Simulation summary

Crystal & Symmetry & Case & Method & Remark & Isotropic HFCC of titanium-47 [MHz] \\
\hline
rutile TiO2 & P42/mnm & interstitial H next to interstitial H, charge +1, spin 1/2, about C1 symmetry, nucleus: Ti with 6 O at 1.87 to 2.03 Å, 2.87 Å from the atom with the most spin & DD-PBE0 on HSE06 geometries & hardly checked against measurements for such a metal; this charge is never the stable one; much of the isotropic part may be the PAW potential's error; the orbital term is left out, and may be large & 3.48 \\